Compound, Symmetry, Case, Theory, Resistivity–mean free path product in the basal plane [10⁻¹⁶ Ω m²], ρ0λ along c [10⁻¹⁶ Ω m²]
BaLa2Cu, "P4mm, tetragonal", fixed BaLa2Ag cell, DFT-PBEsol, 14.56, 16.33